Calculated properties

[DFT-r2SCAN] ordered AgBSe₀.₅Te₁.₅ in No. 5: heat of formation = 0.08 eV/atom
[HSE06+D3] S (sulfur) in No. 154 (remark: doubtful: the cells may differ in a second way, such as a distortion that only some of them made, so their differences needn't come from the stated change): computed smallest valence-to-conduction band gap at the same k-point = 3.623 eV